According to MACE-MPA-0 (machine-learned potential), the (100) surface of WVO4 [Cmmm] (10.0 Å film) has an E_surf of 1.29 J m-2.

According to GGA-PBEsol, a (110) slab of B2 MgPd (11.3 Å film) has an E_surf of 1.36 J m-2.

According to Stillinger-Weber (force field), a (11-20) slab of Cd1 Se5 Zn4 [R3m] (8.1 Å film) has an E_surf of 0.89 J m-2.

At the GGA-PBE level, the (111) surface of L12 MnNi3 [Pm-3m] (8.1 Å film) (remark: doubtful: it includes the strain energy of another functional's geometry) shows an E_surf of 2.02 J m-2.

At the GGA-PBE level, a (100) slab of N2 Na1 Y1 Zn1 [I4mm] (7.1 Å film) shows an E_surf of 1.02 J m-2.

According to LDA, a (11-20) slab of Ni2 S1 Se1 [P-6m2] (3.6 Å film) (remark: doubtful: it includes the strain energy of another functional's geometry) has an E_surf of 0.45 J m-2.

At the GGA-PBEsol level, a (11-20) slab of Cd1 S2 Zn1 [P3m1] (3.9 Å film) shows an E_surf of 0.34 J m-2.

According to LDA, a (010) slab of Co1 Ge1 Ni1 Si1 [Pmn21] (5.3 Å film) (remark: doubtful: it includes the strain energy of another functional's geometry) has an E_surf of 2.55 J m-2.

According to GGA-PBEsol, the (001) surface of HfOS [P213] (5.6 Å film) has an E_surf of 1.38 J m-2.

At the GGA-PBEsol level, a (001) slab of Ag1 K1 O3 Si1 [C2/c] (5.0 Å film) shows an E_surf of 0.10 J m-2.

At the PBEsol+U level, the (100) surface of rutile TiO2 [P42/mnm] (13.8 Å film) (remark: doubtful: it includes the strain energy of another functional's geometry) shows an E_surf of 0.96 J m-2. In experiments on TiO2 (rutile, P42/mnm), the mean surface energy is 2.2 J/m² (surface enthalpy).

At the bond-order (force field) level, a (110) slab of zinc-blende CdSe (11.0 Å film) shows an E_surf of 0.75 J m-2.

According to GGA-PBE, a (010) slab of Ge1 Ni1 Pd1 Si1 [Pmn21] (17.2 Å film) has an E_surf of 1.27 J m-2.

According to MEAM (force field), the (100) surface of PtCu5 [C2/m] (10.5 Å film) has an E_surf of 1.26 J m-2.

At the GGA-PBEsol level, a (010) slab of Ge1 N2 Zn1 [P21/c] (6.4 Å film) shows an E_surf of 1.40 J m-2.

According to GGA-PBE, a (11-20) slab of L11 NiCu [R-3m] (8.8 Å film) has an E_surf of 1.96 J m-2.

At the revTPSS level, a (110) slab of B1 N1 [F-43m] (6.4 Å film) shows an E_surf of 2.92 J m-2.

According to PET-OMat-S (machine-learned potential), the (100) surface of CdMnTe2 [Pmn21] (6.9 Å film) (remark: not the ground state) has an E_surf of 0.24 J m-2.

According to GGA-PBEsol, a (100) slab of Au2 Ca2 Pb1 [P4/mbm] (7.9 Å film) has an E_surf of 0.89 J m-2.

At the PET-OMat-S+D3(BJ) (machine-learned potential) level, the (10-10) surface of delafossite CuInO2 [R-3m] (5.7 Å film) shows an E_surf of 1.46 J m-2.

According to CHGNet 0.3.0 (machine-learned potential), the (111) surface of bcc Fe [Im-3m] (7.3 Å film) has an E_surf of 1.73 J m-2. In experiments on Fe (δ, Im-3m), the mean surface energy is 2.22 J/m² (high temperature, near melting point).

At the GGA-PBEsol level, a (100) slab of Ni3 Pd2 [C2/m] (7.4 Å film) (remark: doubtful: it includes the strain energy of another functional's geometry) shows an E_surf of 2.25 J m-2.

According to EAM (force field), the (010) surface of NiCu2 [Immm] (10.6 Å film) has an E_surf of 2.45 J m-2.

According to r²SCAN, a (0001) slab of α-quartz SiO2 (7.4 Å film) (remark: doubtful: it includes the strain energy of another functional's geometry) has an E_surf of 2.51 J m-2. Experimentally, SiO2 (quartz, P3121) has a mean surface energy of 0.78 J/m² (powder).